First-principles data

- LiY2AgTe4 [P2/m]: r²SCAN+rVV10 ΔEf -1.30 eV per atom
- MnGaSbO6 [P42nm]: r²SCAN+U cell volume per atom 10.2 A^3/atom
- AlB31N32 [P-43m]: HSE06 ΔEf -1.25 eV per atom
- Ba17Hf18N36 [P4mm]: r²SCAN K0 108 GPa
- LiY7Ni7SiF40 [P1]: r²SCAN+U (remark: the magnetic order is undecided) total magnetic moment per atom 0.04 Bohr magnetons per atom
- Mo2CoAs3(3 0 1) slab [Pnma]: RPBE RPBE adsorption energy of H -0.65 eV, RPBE adsorption energy of Cl -1.62 eV, difference in energy of adsorption (H minus Cl) at the GGA-RPBE level 0.97 eV
- ordered Sr0.5Ca0.5Cu2 [Immm]: r²SCAN crystal density 5.12 g cm⁻³, cohesive energy (E_coh) 3.29 eV per atom, Fermi-level density of states 0.376 per eV per atom
- Mg3B2N4 [P2/c]: HSE06 calculated band gap 3.83 eV
- Sr13Bi6O4 [P4mm]: r²SCAN total magnetic moment per atom 0.00 Bohr magnetons per atom
- KTlSe2 [I4/mcm]: HSE06 total magnetic moment per atom 0.00 Bohr magnetons per atom
- Nb6AgBi [Pm-3]: r²SCAN K0 167 GPa
- La4AcNi2Pd2In [Pmmm]: r²SCAN (remark: the magnetic order is undecided) total magnetic moment per atom 0.03 Bohr magnetons per atom
- Pt14CuGe [P-1], spin polarization neglected: r²SCAN crystal density 19.78 g cm⁻³, cohesive energy (E_coh) 5.54 eV per atom, Fermi-level density of states 1.305 per eV per atom
- LiScHf4Zr15O39(0 1 1) slab [P1]: r²SCAN (remark: may be polar) E_surf 1.26 J/m²
- Ba8O(O2)7 [P4/nmm]: r²SCAN calculated min. direct gap 2.15 eV
- Y4C3 [I-43d]: r²SCAN K0 81 GPa
- Tl5Te3(1 0 1) slab [I4/mcm]: r²SCAN+rVV10 workfunction 4.33 eV
- MnClF [Pmmn]: r²SCAN+rVV10 crystal density 3.26 g cm⁻³, decomposition energy ΔEd (compound minus competing phases) 55 meV atom⁻¹, cohesive energy (E_coh) 4.12 eV per atom
- ThRu2B2 [Fddd]: r²SCAN crystal density 10.18 g cm⁻³, decomposition energy ΔEd (compound minus competing phases) -53 meV atom⁻¹, cohesive energy (E_coh) 6.81 eV per atom, Fermi-level density of states 0.28 per eV per atom
- Cs2TeO4 [Pnma]: r²SCAN+rVV10 modulus of rigidity 10 GPa, Young modulus 27 GPa
- SnCl4(1 0 0) slab [P21/c]: r²SCAN+rVV10 E_surf 0.10 J/m²
- TcSn15Ge31Si16O [P1]: r²SCAN K0 66 GPa
- AlPO4 [R-3]: HSE06 calculated min. direct gap 7.31 eV
- beta-SnSe [Cmcm]: vdW-DF3-opt2 total magnetic moment per atom 0.00 Bohr magnetons per atom